{"compound": "Cr2Ru", "space_group": "Fd-3m, #227", "system": "P = 4.5 GPa", "method": "DFT (r2SCAN)", "V/N [A^3/atom]": 11.8}
{"compound": "Cs2PtF6 (caesium hexafluoroplatinate(IV))", "space_group": "Fm-3m, #225", "method": "DFT (r2SCAN)", "V/N [A^3/atom]": 20.4}
{"compound": "SSc5Ta4", "space_group": "I4/mmm, #139", "method": "hybrid DFT (HSE06)", "V/N [A^3/atom]": 21.1}
{"compound": "BaSrLiRuO6", "space_group": "F-43m", "method": "DFT (PBEsol)", "V/N [A^3/atom]": 12.2}